Calculated properties

According to LDA, Si8Ge7C (F-43m) (-1% biaxial strain in the (001) plane) has an average DOS within approximately ±0.4 eV of the Fermi level of 0.083 states/eV per atom, a strain-induced change in total energy of 2.054 meV/atom and a mean in-plane stress σ_∥ (positive = tensile) of -1.738 GPa. At the LAK level, TiAl₃C₃ (#194) shows an average DOS within approximately ±0.4 eV of the Fermi level of 0.216 states/eV per atom.